1. tetragonal MnPd8 (space group I4/mmm): r2SCAN meta-GGA bulk modulus B0 174 GPa
2. trigonal CMn6N2 (space group P-31m), pressure: 10 GPa: r2SCAN meta-GGA (remark: doubtful) bulk modulus B0 235 GPa
3. LaScO (space group P4/nmm), on the lattice of LaAlO: DFT (PBEsol) bulk modulus B0 75 GPa
4. trigonal Ag2N2Ti (space group P-3m1): PET-MAD-S 1.6 (machine-learned potential) bulk modulus B0 150 GPa